Mo2S2SeTe, 2D sheet, +1.6% biaxial strain in its plane by r2SCAN+rVV10 -> share of 589 nm light that the free film absorbs 7.226 %, share of 193 nm light that the free film absorbs 12.93 %
GeBrF3 [Cmc21], at 3 GPa by DFT-LDA -> theoretical band gap 2.92 eV
Sc2Hf5ZrN8 (scandium hafnium zirconium nitride) [I4/mmm], -3% biaxial strain in the (110) plane by r²SCAN -> lattice constant a 6.333 Å, lattice constant c 8.760 Å, density 11.22 g/cm³, mean distance to the nearest neighbour 2.183 Å, shortest distance from Sc to its first shell of neighbours 2.190 Å, longest distance from Sc to its first shell of neighbours 2.287 Å
CaMgCu2P2 (calcium magnesium copper phosphide) [P-3m1] by DFT-LDA -> energy of formation -0.71 eV per atom